Calculated properties

LaIrSbO6 in No. 149, (11-20) slab, film thickness 10.6 Å / HSE / ionization energy: 5.54 eV
MgHg2SeTe2 in No. 8, (010) slab, film thickness 9.0 Å / r²SCAN / ionization energy: 5.64 eV
BaAl2S4, (100)-cut slab, roughly 8 angstroms thick, using the ordered phase's crystallographic axes, outermost sulfur atoms replaced by selenium / r²SCAN / ionization energy: 6.42 eV
YWN3 in No. 40, (010) slab, film thickness 21.7 Å / GGA-PBEsol / ionization energy: 4.80 eV
CaMgCu2P2 in No. 164, (11-20) slab, film thickness 7.9 Å / HSE / ionization energy: 3.78 eV
Mg2SeI2, Sb_Se defect in a sheet, substituted fraction x = 1/7 / GGA-PBEsol / ionization energy: 5.59 eV
SrInAlGe2 in No. 156, (11-20) slab, film thickness 8.7 Å / HSE12s / ionization energy: 3.74 eV
SiGe in No. 12, (001) slab, hydrogen-terminated film, 20.1 Å thick / GGA-PBEsol (remark: doubtful: the cell's symmetry or starting geometry may have kept it from a lower structure) / ionization energy: 4.49 eV
K3F2Br in No. 71, (100) slab, film thickness 8.5 Å / HSEsol / ionization energy: 5.89 eV
Zr3Se4Te2 in No. 12, 2D sheet, 2-layer / r2SCAN+D3(BJ) / ionization energy: 5.22 eV
YSeF in No. 194, (10-10) slab, film thickness 7.0 Å / HISS+SOC / ionization energy: 7.53 eV
MgHgS2 in Pna21, (100) surface, 10.6 Å film / GGA-PBEsol / ionization energy: 6.08 eV
Al2O3 in No. 14, (001) slab, film thickness 5.0 Å / HSE12s / ionization energy: 8.38 eV
KMnVF6 in P312, (11-20) surface, 5.5 Å film / WC / ionization energy: 3.88 eV
SrHF in No. 129, (101) slab, film thickness 13.3 Å / r²SCAN / ionization energy: 4.92 eV
Cd5SSe3Te in No. 160, (11-20) slab, film thickness 4.3 Å / PBEsol+D3 / ionization energy: 5.69 eV
HgAlSCl in No. 156, (11-20) slab, film thickness 9.1 Å / r²SCAN / ionization energy: 5.44 eV
YAuO in P4/nmm, (100) surface, 9.5 Å film / HISS+SOC / ionization energy: 3.79 eV
HfNiGe in No. 216, (110) slab, film thickness 8.2 Å / r2SCAN+rVV10 / ionization energy: 4.23 eV
Mg3S2Se in No. 71, (100) slab, film thickness 9.3 Å / WC / ionization energy: 4.93 eV
SbGaS2Te in No. 9, (010) slab, film thickness 18.6 Å / GGA-PBEsol / ionization energy: 5.27 eV
wurtzite CuH, (11-20) slab, film thickness 8.5 Å / GGA-PBEsol / ionization energy: 4.56 eV
SiSn in No. 95, (001) slab, hydrogen-terminated film, 7.4 Å thick / GGA-PBEsol / ionization energy: 5.27 eV
CaGeO3 perovskite in No. 62, (001) slab, film thickness 5.3 Å / LDA / ionization energy: 5.41 eV